DFT results

- cleavage of SiH2CH2CHCH2* into CH2CHCH2* and SiH2* on MnP-type RhSi(011) terminated by Si (axis convention b < a < c): RPBE//rev-vdW-DF2 (remark: not checked against measurements) ΔE of reaction with adsorbates at infinite separation -0.14 eV
- reaction TiN* → Ti* + N* on N/Ti-terminated TiN(100): r²SCAN+rVV10//rev-vdW-DF2 (remark: this method puts whole depositions too far uphill) ΔE of reaction with adsorbates at infinite separation 3.18 eV
- Rh(111): NHNH* → 2 NH*: r²SCAN+rVV10//rev-vdW-DF2 (remark: not checked against measurements; the slab's lower magnetic state isn't used) ΔE of reaction with adsorbates at infinite separation -1.88 eV
- model native oxide of W: a-WO3, 4.1 OH nm⁻², reaction O-H* + Si(nPr)(OMe)3 → O-Si(nPr)(OMe)2* + MeOH (Si(nPr)(OMe)3 = trimethoxy(propyl)silane), 1.46 nm² cell: ωB97M-V//r²SCAN+rVV10 (remark: not checked against measurements; one patch of a glass that a learned potential made) reaction energy from the separated reactants to the adsorbed products -1.67 eV, E(separated products) − E(separated reactants) -0.85 eV, ΔE, separated reactants → separated products, annealed surface -1.00 eV, desorption energy of the gaseous by-product 0.82 eV